Simulation summary

| Crystal | Symmetry | System | Theory | Remark | Result |
|---|---|---|---|---|---|
| saddle point for the gas-phase WF5I + HI → WF4I2 + HF protonolysis reaction | - | along the singlet reaction coordinate | ωB97X-D3(BJ) | - | W-F distance (breaking bond) 2.06 Å; W-F Mayer bond order (breaking bond) 0.60; H-I distance (breaking bond) 1.74 Å; H-I Mayer bond order (breaking bond) 0.68; W-I distance (forming bond) 3.07 Å; W-I Mayer bond order (forming bond) 0.47 |
| 2H-AlN | - | iron at the aluminum position, charge -1, spin 2, about Cs symmetry, nucleus: N with 3 Al at 1.84 Å and 1 Fe at 2.08 Å, 2.08 Å from the atom with the most spin | HSE06 | - | isotropic ¹⁴N hyperfine coupling a 2.40 MHz; axial ¹⁴N hyperfine coupling b (A∥ = a + 2b) 0.50 MHz; quadrupole coupling eQVzz/h of ¹⁴N -0.23 MHz; field-gradient asymmetry η 0.42; net spin on the atom (in its Voronoi cell) 0.055 electrons; net s spin on the atom (in its PAW sphere) 0.003 electrons |
| β-Si3N4(0001) terminated with 6.0 NH2 and 6.0 NH groups per nm² | - | reaction N-Si(SiCl3)Cl2* + NH2 → N-Si(SiCl3)Cl(NH2)* + Cl (ligand's substitution by a radical; following N-H* + Si2Cl6 → N-Si(SiCl3)Cl2* + HCl; the grafted Si is bonded to one NH of the surface; SiCl3 = trichlorosilyl), cell area 1.50 nm² | HSE06-D3(BJ)//r2SCAN+rVV10 | - | lowest unoccupied level of the slab (after the step, with any gaseous product gone, relative to vacuum) -1.16 eV |
| Si3N4/GaN stack with interfaces on the polar GaN faces | - | Si atom (bonded to 2 N at 1.64 to 1.66 Å and 1 Si at 2.26 Å; 1.7 Å from the defect's centre; 4.6 Å into the amorphous Si3N4 from the interface at the Ga face (0001) of GaN) at an N vacancy (charge +1; 5.1 Å into the amorphous Si3N4 from the interface at the Ga face (0001) of GaN) in a stack | HSE06 | one small model of the interface; includes a wider rearrangement of the stack; atoms move off their sites; a lower structure may be missing | intrinsic-atomic-orbital (IAO) charge of Si (ground state) 1.04 e |
| SiO2(101) (α-cristobalite, 4.9 single silanols/nm²) | - | band of the Si-O stretch of OH bonded to Si (mixed with the motion of the slab's own bonds; bend of OH bonded to Si; the higher in wavenumber of 2 such; 2 modes per cell) at the reacting site after the step O-H* + SiMe2(NMe2)2 → O-SiMe2(NMe2)* + HNMe2, 1.6 nm² surface cell | PBEsol | such values missed their lab check in r2SCAN+rVV10; the product may have lower forms | harmonic wavenumber (intensity-weighted mean) 963 cm-1 |
| CoSi | P213 | B20 structure, in tension along [111], other stresses relaxed | r2SCAN | - | transverse strain (perpendicular to the load and to [2-1-1], at 1% tensile strain) -0.3 %; transverse strain (perpendicular to the load and to [2-1-1], at 2.5% tensile strain) -0.6 %; transverse strain (perpendicular to the load and to [2-1-1], at 5% tensile strain) -1.3 %; transverse strain (perpendicular to the load and to [2-1-1], at 7.5% tensile strain) -1.8 %; transverse strain (perpendicular to the load and to [2-1-1], at 10% tensile strain) -2.4 %; transverse strain (perpendicular to the load and to [2-1-1], at 12.5% tensile strain) -3.0 % |
| O_i defect in amorphous In-Ga-Zn oxide, cation ratio In:Ga:Zn = 1:4:1 | - | mean over 3 sites with 3 Ga around the defect's anion | HSE06 | a learned potential made the glass; not checked against measurements; it may sooner change its charge at some sites; a lower hop is often missed | lowest single-hop barrier (charge -2, the spare oxide ion moves on) 0.67 eV |
| Si0.5Ge0.5(100)-(2×1), with one H on each dimer atom | - | band of the symmetric Hf-N stretch of N bonded to two C and Hf (mixed with the rock of CH3 bonded to N; symmetric N-C stretch of CH3 bonded to N; one mode per cell) at the reacting site after the step Si-H* + Hf(NMe2)4 → Si-Hf(NMe2)3* + HNMe2, 1.2 nm² cell | PBEsol | not checked against measurements; one random arrangement of the alloy; the product may have lower forms | infrared intensity (per cell, field normal to the surface) 2.8 km/mol |